Simulation summary

| formula | space group | case | observed | theory | result |
|---|---|---|---|---|---|
| Co2RuO4 | Imma | -2% uniaxial strain along [010] | - | PBE | lattice constant a 5.588 Å; lattice constant b 5.838 Å; lattice constant c 8.688 Å; density 6.631 g/cm³; mean distance to the nearest neighbour 1.954 Å; shortest distance from Co to its first shell of neighbours 1.937 Å |
| RuTiCN | P63mc | at 4 GPa | - | r2SCAN | lattice constant a 2.943 Å; lattice constant c 11.07 Å; density 6.999 g/cm³; mean distance to the nearest neighbour 1.990 Å; shortest distance from C to its first shell of neighbours 2.023 Å; longest distance from C to its first shell of neighbours 2.310 Å |
| SnPt2Se6 | P-3m1 | +1% uniaxial strain along [0001] | - | PBE+D3(BJ) | lattice constant a 3.790 Å; lattice constant c 15.77 Å; density 8.322 g/cm³; mean distance to the nearest neighbour 2.593 Å; shortest distance from Pt to its first shell of neighbours 2.526 Å; longest distance from Pt to its first shell of neighbours 2.535 Å |
| YScTi2O7 | C2 | - | - | PBEsol | lattice constant a 6.512 Å; lattice constant b 9.088 Å; lattice constant c 5.183 Å; density 3.758 g/cm³; mean distance to the nearest neighbour 1.887 Å; β of the conventional cell 100.2 ° |
| Nd2Cr17C3 | R-3m | - | - | PBE | lattice constant a 8.813 Å; lattice constant c 12.60 Å |
| n = 3 Ruddlesden–Popper Sr4Ti3O10 | - | - | a = 3.9, c = 28.1 Å (Ruddlesden-Popper) | PBE | lattice constant a 3.935 Å; lattice constant c 28.33 Å; density 4.951 g/cm³; mean distance to the nearest neighbour 2.121 Å |
| InGa2Al5N8 | P-42m | -1.5% biaxial strain in the (001) plane | - | PBE | lattice constant a 4.453 Å; lattice constant c 9.158 Å; density 4.584 g/cm³; mean distance to the nearest neighbour 1.924 Å; shortest distance from Al to its first shell of neighbours 1.897 Å; longest distance from Al to its first shell of neighbours 1.909 Å |
| MgZnHg6SeSTe6 | R3m | +0.75% biaxial strain in the (0001) plane | - | PBEsol | lattice constant a 8.987 Å; lattice constant c 21.80 Å; density 7.090 g/cm³; mean distance to the nearest neighbour 2.644 Å; shortest distance from S to its first shell of neighbours 2.358 Å; longest distance from S to its first shell of neighbours 2.653 Å |
| Cu2ZnSnSe4 | I-42m | - | a = 5.688, c = 11.341 Å (stannite, 300 K), density = 5.675 g/cm³ (stannite, 300 K, X-ray) | PBEsol | lattice constant a 5.665 Å; lattice constant c 11.32 Å; density 5.731 g/cm³; mean distance to the nearest neighbour 2.420 Å; shortest distance from Sn to its first shell of neighbours 2.592 Å; longest distance from Sn to its first shell of neighbours 2.592 Å |
| ordered Zr0.75Ti0.25N | Pmmm | -1.6% biaxial strain in the (010) plane | - | PBE | lattice constant a 3.146 Å; lattice constant b 4.563 Å; lattice constant c 6.292 Å; density 6.941 g/cm³; mean distance to the nearest neighbour 2.207 Å; shortest distance from Zr to its first shell of neighbours 2.205 Å |
| Li5BiO | F-43m | - | - | PBEsol | lattice constant a 7.814 Å; density 3.615 g/cm³; mean distance to the nearest neighbour 2.134 Å |
| TiNb3Ru4 | P4/mmm | - | - | PBE | lattice constant a 6.361 Å; lattice constant c 3.083 Å; density 9.727 g/cm³; mean distance to the nearest neighbour 2.688 Å; shortest distance from Nb to its first shell of neighbours 2.728 Å; longest distance from Nb to its first shell of neighbours 3.181 Å |
| Ni4AgCuSn2 | R-3m | -0.75% biaxial strain in the (10-10) plane | - | PBE | lattice constant a 4.328 Å; lattice constant c 21.05 Å; density 9.478 g/cm³; mean distance to the nearest neighbour 2.561 Å; shortest distance from Sn to its first shell of neighbours 2.561 Å; longest distance from Sn to its first shell of neighbours 3.099 Å |
| Pb2Ge2Se3Te3 | Cm | +1.5% uniaxial strain along [010] | - | LDA | lattice constant a 18.74 Å; lattice constant b 4.116 Å; lattice constant c 7.042 Å; density 7.429 g/cm³; mean distance to the nearest neighbour 2.755 Å; shortest distance from Te to its first shell of neighbours 2.753 Å |
| TaMo | Cmmm | +1.5% biaxial strain in the (100) plane | - | PBE | lattice constant a 3.197 Å; lattice constant b 4.730 Å; lattice constant c 4.548 Å; density 13.37 g/cm³; mean distance to the nearest neighbour 2.779 Å; shortest distance from Mo to its first shell of neighbours 2.779 Å |
| PdNi | R-3m | +0.75% biaxial strain in the (0001) plane | - | PBE | lattice constant a 2.719 Å; lattice constant c 12.64 Å; density 10.16 g/cm³; mean distance to the nearest neighbour 2.627 Å; shortest distance from Pd to its first shell of neighbours 2.627 Å; longest distance from Pd to its first shell of neighbours 2.719 Å |